Simulation summary

Within DFT-r2SCAN, the neutral Sc(Ga) defect (4-fold site) in Sr2ScAu4Ga3 (space group P-4m2) (30-atom supercell) is found to have an average outward movement of the atoms coordinating the defect site of -0.030 Å and a largest atomic shift in the host crystal of 0.236 Å.
The neutral V(Ni) defect (site 3 of 3) in Ru3PtNi3Ge4 (space group P3m1) (33-atom supercell) was studied in DFT-r2SCAN, where its average outward movement of the atoms coordinating the defect site equals -0.086 Å and its largest atomic shift in the host crystal equals 0.186 Å.
Within DFT-r2SCAN, the neutral Cr(Ni) defect (site 3 of 4) in CrNi9Cu2 (space group P4/mmm) (48-atom supercell) is found to have an average outward movement of the atoms coordinating the defect site of 0.024 Å and a largest atomic shift in the host crystal of 0.028 Å.
The neutral V(K) defect in KLi6TaO6 (space group R-3m) (56-atom supercell) was studied in DFT-r2SCAN, where its average outward movement of the atoms coordinating the defect site equals -0.029 Å and its largest atomic shift in the host crystal equals 0.091 Å.